DFT results

[PBEsol + transition-state theory with r2SCAN vibrations] Os2Al3 (I4/mmm), stoichiometric crystal (remark: the same calculation in r2SCAN missed its lab check on diffusion in compounds; a lower path may exist; uses lower magnetic states in which it wasn't relaxed): Arrhenius activation energy at 300 °C of the net-transport (not tracer) diffusivity of Os (in the basal plane) = 4.22 eV, log10 of the net-transport (not tracer) diffusivity of Os in cm²/s at 100 °C (in the basal plane) = -59.5, log10 of the net-transport (not tracer) diffusivity of Os in cm²/s at 300 °C (in the basal plane) = -39.7, log10 of the net-transport (not tracer) diffusivity of Os in cm²/s at 400 °C (in the basal plane) = -34.2
[r2SCAN + transition-state theory with r2SCAN vibrations] osmium monosilicide (OsSi) (Pm-3m, #221), stoichiometric composition (remark: this method missed its lab check on diffusion in compounds; a lower path may exist; uses lower magnetic states in which it wasn't relaxed): Arrhenius activation energy at 300 °C of the net-transport (not tracer) diffusivity of Os = 4.71 eV, log10 of the net-transport (not tracer) diffusivity of Os in cm²/s at 100 °C = -64.3, log10 of the net-transport (not tracer) diffusivity of Os in cm²/s at 300 °C = -42.1, log10 of the net-transport (not tracer) diffusivity of Os in cm²/s at 400 °C = -36.0, prefactor of the net-transport (not tracer) diffusivity of Os = 0.2 cm²/s, activation volume of the net-transport (not tracer) diffusivity of Os = 1.40 atomic volumes